[DFT (r2SCAN)] hexagonal Pd2In (space group No. 194): calculated band gap = 0.0 eV
[hybrid DFT (HSE06)] trigonal GaAlNP (space group No. 156), biaxial ε∥ = -2%, (10-10) plane (remark: doubtful: the step to a band edge, which was taken from another method's bands, may not hold here): calculated band gap = 0.0 eV
[DFT (LDA)] trigonal ScAlN2 (space group No. 156): calculated band gap = 3.2 eV
[DFT-PBEsol] rhombohedral CuSbOSe (space group No. 160), P = 4 GPa: calculated band gap = 0.3 eV
[DFT-PBE] cubic Cs2NaInF6 (space group No. 225): calculated band gap = 5.3 eV
[r2SCAN0] trigonal ScAlBN3 (space group No. 156), in the unit cell of GaAlBN3: calculated band gap = 5.2 eV
[DFT (LDA)] tetragonal HfTiO4 (space group No. 115): calculated band gap = 2.3 eV [lab value: HfTiO4 (orthorhombic, Pbcn): optical gap 3.42 eV (film, annealed, indirect allowed transition, XPS Hf:Ti 0.38:0.62, optical absorption)]
[GW (G0W0 from PBE)] monoclinic Sn4SSeTe2 (space group No. 6), biaxial ε∥ = +1.6%, (001) plane: calculated band gap = 0.9 eV